Calculated properties

Crystal, Symmetry, System, Method, Remark, Result
Sc2Cu3Ga, R-3m, "Si_Ga, 1 in 4", SG4, -, substitution energy E_sub -0.53 eV
Nb3VTe8, R-3m, "two-dimensional crystal, 2 layers", r2SCAN+D3(BJ), not the ground state; doubtful, work function 4.80 eV
CdIn2O4, I41/amd, "Nb substituting for In, 1 in 8", r2SCAN, doubtful, substitution energy E_sub -1.16 eV
Ti2Ge, P31m, "Si_Ge (site 1 of 2), 1 in 9", HSE06, -, substitution energy E_sub -0.35 eV
Mg4PdBi, C2/c, "(001) face, 5.3 Å film", TM, -, DOS within ~0.2 eV of E_F 0.359 states/eV per atom
Fe5As, Cmmm, "(010) face, 5.9 Å film", BEEF-vdW, -, work function 5.28 eV
W3GaAl3Ge2, C2, "(001) face, 20.0 Å film", PBEsol, -, surface energy γ 2.16 J m⁻²
Ti2Mo2N3, I4/mmm, "(100) surface, 8.4 Å film", vdW-DF3-opt1, -, DOS within ~0.2 eV of E_F 0.512 states/eV per atom
VNiGa, P-6m2, "(11-20) surface, 8.1 Å film", HSE06, -, work function 4.65 eV
MgRuSi4, Fmmm, "neutral Si_Ru, 24-atom cell", WC, -, DOS within ~0.4 eV of E_F 0.357 states/eV per atom
MnCo3B2, Fmm2, -, r2SCAN, -, cell parameter a 4.193 Å; lattice parameter b 7.176 Å; c lattice constant 7.077 Å; mass density 7.902 g/cm³; ⟨d_NN⟩ 2.124 Å; average distance from Mn to its 15 nearest neighbors 2.482 Å
CdSnO2, P1, "neutral V_Sn (site 1 of 3), 24-atom cell", GAM, doubtful, net magnetic moment of the simulation cell (spin only) 0.138 μB; largest atomic spin magnetic moment 0.025 μB
Ba3Ti2O7, I4/mmm, -, r2SCAN, -, volume 14.3 Å3/atom
InGa3N2As2, R3m, "(11-20) surface, 5.4 Å film", PBEsol, -, electron affinity χ 4.56 eV
CaZn3Ge2, C2/m, -, r2SCAN-L, -, DOS within ~0.4 eV of E_F 0.218 states/eV per atom
BaPbAl4S8, P422, -, HSE06, -, volume 24.4 Å3/atom
NiAs-type TiSe, P63/mmc, "Fe substituting for Ti, 1 in 18", AM05, -, DOS within ~0.4 eV of E_F 0.915 states/eV per atom; spin polarization P close to the Fermi level -4.11 %; net magnetic moment of the simulation cell (spin only) 2.021 μB; largest atomic spin magnetic moment 2.679 μB
SrAu4Zn6, P-6m2, "neutral Zn vacancy (11-fold site), 33-atom cell, from the pure elements", HSE06, doubtful: it includes the strain energy of another functional's geometry, E_f 0.85 eV
ZnCu3O4, Pm-3m, -, PBEsol, -, calculated bandgap 0.00 eV
weberite-type Na2NiCrF7, -, "neutral V_F (next to 1 Cr and 1 Ni), 44-atom cell", PBEsol, not the ground state, net magnetic moment of the simulation cell (spin only) 19 μB; largest atomic spin magnetic moment 2.586 μB
Rb2MgFeH6, P-3m1, "neutral V_H, 60-atom cell", PBEsol+DMFT, -, maximum dynamically screened moment of a d shell in the paramagnetic state 1.242 μB; largest instantaneous d-shell magnetic moment 1.722 μB
Ta4W5, I4/mmm, -, PET-OMat-S (machine-learned potential), -, volume 17.0 Å3/atom
Zr2NbIn, P4/mmm, "(110) face, 12.4 Å film", PBEsol, -, work function 4.28 eV
PbCdI4, C2/m, "In_Cd, 1 in 6", DD-RSH-CAM, doubtful, calculated maximum bandgap in the neighbourhood of the Fermi energy 1.039 eV; calculated energy gap between occupied and unoccupied states 1.039 eV; net magnetic moment of the simulation cell (spin only) 1 μB; largest atomic spin magnetic moment 0.382 μB
EuGa4, I4/mmm, "(100) surface, 4.3 Å film", PBEsol, -, net spin moment 1.40 μB/atom
Ta3B2, P4/mbm, "Cu_Ta (12-fold site), 16.7% Cu", PBEsol, -, DOS within ~0.4 eV of E_F 0.254 states/eV per atom
Ca5Mg4Y, P4/mmm, -, PBEsol, -, volume 31.3 Å3/atom
Ta6Mo, R-3, "(10-11) surface, 8.2 Å film", r2SCAN+rVV10, -, work function 3.99 eV
VTlF2, R-3m, "(11-20) surface, 8.2 Å film", PBEsol+DMFT, -, maximum dynamically screened moment of a d shell in the paramagnetic state 2.984 μB; largest instantaneous d-shell magnetic moment 3.016 μB
V4ZnGeC2, P-6m2, "B_C, 1 in 8", r2SCAN, -, DOS within ~0.4 eV of E_F 0.633 states/eV per atom
Rb2MnF5, P4/mmm, "Ge substituting for Mn, 1 in 4", HISS, -, calculated energy gap between occupied and unoccupied states 3.354 eV; net magnetic moment of the simulation cell (spin only) 5 μB; largest atomic spin magnetic moment 4.393 μB
LiBC, P63/mmc, "(11-20) face, 8.2 Å film", HSE06@PBE, -, electron affinity χ 3.00 eV